Q: What does PBEsol+D3(BJ) give for Al4AsSb3 (Pmm2) (on the lattice of Ga4AsSb3)?
A: The theoretical minimum vertical band gap is 0.755 eV.

Task: estimate the hybrid DFT (HSE06) result for Ag3SbO4 (P-43n) (+1% uniaxial strain along [110]) (remark: doubtful).
Answer: theoretical minimum vertical band gap 0.821 eV

Task: estimate the HISS+SOC result for trigonal NiO₆SeSr (P312, No. 149).
Answer: theoretical minimum vertical band gap 4.079 eV, G_H 69.26 GPa, Hill-averaged Young's modulus 177.3 GPa, elastic tensor component C11 300.4 GPa, elastic tensor component C12 111.3 GPa and elastic tensor component C13 67.18 GPa

Task: estimate the r2SCAN+D3(BJ) result for orthorhombic F₂HNa₃ (Immm, No. 71) (-1.6% [001] uniaxial strain).
Answer: theoretical minimum vertical band gap 6.124 eV

Task: estimate the DD-r2SCANH result for orthorhombic ClH₃Sn (Cmc2₁, No. 36) (under an applied pressure of 4 GPa).
Answer: theoretical minimum vertical band gap 6.787 eV

Q: What does DFT (PBEsol) give for tetragonal Ca₄PbTe₅ (I4/mmm, No. 139) ([100], [001] shear strain component = +1.8%)?
A: The theoretical minimum vertical band gap is 1.234 eV.

When AgF (Fm-3m) is measured, the smallest direct gap is 4.63 eV (single crystal, direct transition at zone centre).
Task: estimate the LAK result for hexagonal silver(I) fluoride (P6₃/mmc, No. 194).
Answer: theoretical minimum vertical band gap 0.763 eV

Q: What does hybrid DFT (HSE06) give for LiPbNO (R3m) (on the lattice of LiGeNO)?
A: The theoretical minimum vertical band gap is 1.125 eV.